Simulation summary

strontium iron tantalum oxide Sr2FeTaO6 in P4/mmm, tetragonal, +1.5% strain applied along the [100] axis
functional: SCAN
density of electronic states g(E) within roughly 0.2 eV on either side of the Fermi level: 0.138 states/eV per atom
spin polarization around the Fermi energy: -65.02 %
largest atomic spin magnetic moment: 4.007 μB

MgNbOs2C4 in P4mm
functional: rSCAN
density of electronic states g(E) within roughly 0.2 eV on either side of the Fermi level: 0.293 states/eV per atom

half-Heusler MgNiBi, external pressure of 1 GPa
functional: LDA
density of electronic states g(E) within roughly 0.2 eV on either side of the Fermi level: 0.485 states/eV per atom
average v_F: 6.597 10⁵ m/s

Mo-Ru-Al compound MoRu2Al in Fm-3m, cubic, with the lattice vectors of MoCo2Al
functional: PW91
density of electronic states g(E) within roughly 0.2 eV on either side of the Fermi level: 0.594 states/eV per atom
average v_F: 3.527 10⁵ m/s